DFT results

At the r2SCAN+rVV10 level, SnCdCs₂I₆ (space group Fm3̄m, cubic) shows an energy separation ΔE to the next valence band of 0.83 eV.